Calculated properties

In₂ThI₆ in P2₁/c, point defect Te(I) / r²SCAN+rVV10, against HSE06's band edges / dopant acceptor level above the valence-band top: 1.08 eV / defect's deepest level, from the nearer band edge: 1.08 eV
KH4B5C2O8 in Pma2 / DFT-r2SCAN / volume: 12 Å³ per atom
rhombohedral barium titanate in R3m / DFT-r2SCAN / net magnetic moment: 0.0 μB per atom
CuZr₂N₃ in P6₃/mmc / DFT-r2SCAN / shear modulus: 54 GPa / Young's modulus: 148 GPa
Sr₅V₃O₁₃ in P-6 / HSEsol / calculated least direct gap: 3.85 eV / calculated band gap with spin-orbit coupling: 3.82 eV / density: 4.17 g/cm³
HfW2O8 in P-3m1 / r²SCAN+U / volume: 17 Å³ per atom
Ta₃C₂As₂ in P-3m1 / DFT-r2SCAN / formation energy: -0.4 eV per atom
RbTlTi₂O₅ (1 1 0) surface in Cm / DFT-r2SCAN / surface energy: 0.5 J/m²
α-MoSi2 in I4/mmm, (001) surface / DFT-r2SCAN / surface energy: 2.5 J/m²
Sr₂Ir₃O₈ in P4₁32 / r²SCAN+rVV10 / shear modulus: 44 GPa / Young's modulus: 115 GPa
Cs3Ce(PO4)2 in P-3m1 / r²SCAN+U / calculated band gap: 2.2 eV
Zr₈Ru₂N₅ (10-10) surface in P-3m1 / DFT-r2SCAN / surface energy: 1.7 J/m²
CsCu₆O₈ in P4/m / DFT-r2SCAN / calculated band gap: 0.0 eV
BiCuTe2 in Pnma / r²SCAN+D4 / shear modulus: 19 GPa / Young's modulus: 49 GPa
PtSbI (1 -1 0) surface in P-1 / r²SCAN+rVV10 / surface energy: 0.3 J/m²
Ra2Ba2O(O2)3 in Pmma / DFT-HSE06 / calculated band gap with spin-orbit coupling: 3.26 eV / energy above competing phases: 26 meV/atom
KYGeS₃ in Pnma / r²SCAN+rVV10 / shear modulus: 18 GPa / Young's modulus: 44 GPa
CaY2O4 in Fd-3m / DFT-r2SCAN / density: 4.23 g/cm³ / energy above competing phases: 57 meV/atom / cohesive energy: 6.73 eV/atom
Ag₂(AsF₆)F in Fd-3m / r²SCAN+rVV10 / bulk modulus: 48 GPa
Be₄BO₄N in R3m, point defect Li(Be) / r²SCAN, against HSE06's band edges / defect's acceptor level, above the valence-band top: 1.08 eV / defect's deepest level, from the nearer band edge: 1.08 eV
columbite copper niobate / DFT-r2SCAN / largest atomic moment: 0.69 μB / magnetisation: 0.00 T / lead of parallel spins over the best other order: -5 meV per magnetic atom
high-pressure clinoenstatite (magnesium metasilicate), (2 2 -1) slab / DFT-r2SCAN / surface energy: 1.4 J/m²
CrTi₁₇O₃₆ in Cm / r²SCAN+U / density: 3.88 g/cm³ / energy above competing phases: 12 meV/atom
Y₇N₃Te₆ in P-31m / r²SCAN+rVV10 / net magnetic moment: 0.0 μB per atom
Rh₅HgSn₆ in P4/mmm / DFT-r2SCAN / volume: 19 Å³ per atom
Pd₃Ge (0 1 1) surface in Pnma / DFT-r2SCAN / surface energy: 1.4 J/m²
Sc6WN8 in Fm-3m / DFT (LDA) / shear modulus: 156 GPa / Young's modulus: 376 GPa
vanadate hydroxyapatite (Ca₅V₃O₁₂(OH)) in P6₃ / r²SCAN+U / net magnetic moment: 0.0 μB per atom
CuInHfSe₃ in Cmcm / r²SCAN+rVV10 / shear modulus: 26 GPa / Young's modulus: 66 GPa
BaLa5Sb6 in C2/m / DFT-r2SCAN / volume: 37 Å³ per atom
Sc₂Hf₆Ga₃C₄Br in P-6m2 / DFT-r2SCAN / volume: 16 Å³ per atom
CsTl₃Mo₂O₈ in P-3m1 / r²SCAN+rVV10 / density-of-states mass of the electrons: 3.31 mₑ / density-of-states mass of the holes: 5.47 mₑ / electrons' least distance to the next band, among the states near their edge: 0.10 eV / electron mass in the lightest direction: 1.01 mₑ / electron mass in the heaviest direction: 1.20 mₑ / distance from the electrons' edge to the other spin's: 0.00 eV